First-principles data

With hybrid DFT (HSE06), we obtain for Li3NbO4 [P-1] a calculated smallest valence-to-conduction band separation at the same k-point of 5.92 eV.
Calculations on ZrGe$_{2}$N$_{4}$ [P2$_{1}$/m] with DFT (r2SCAN) yield a calculated smallest valence-to-conduction band separation at the same k-point of 2.26 eV.
Calculations on Ba$_{2}$CaTeO$_{6}$ [Fm-3m] with hybrid DFT (HSE06) yield a calculated smallest valence-to-conduction band separation at the same k-point of 5.32 eV and a calculated E$_{g}$^SOC of 5.32 eV.
Calculations on BeS [P63mc] with hybrid DFT (HSE06) yield a calculated smallest valence-to-conduction band separation at the same k-point of 5.73 eV.
Calculations on BiPtAlSe4 [No. 12] with r2SCAN+rVV10 yield a calculated smallest valence-to-conduction band separation at the same k-point of 1.32 eV.
With r2SCAN+rVV10, we obtain for HfSn$_{2}$O$_{6}$ [Pbcn] a calculated smallest valence-to-conduction band separation at the same k-point of 2.89 eV.
Calculations on NaSrBiSe3 [C2/m] with DFT (r2SCAN) yield a calculated smallest valence-to-conduction band separation at the same k-point of 2.32 eV.
Calculations on Al$_{2}$CO$_{5}$ [P-1] with HSE06+D3 yield a calculated smallest valence-to-conduction band separation at the same k-point of 7.34 eV and a D$_{calc}$ of 2.73 g/cm3.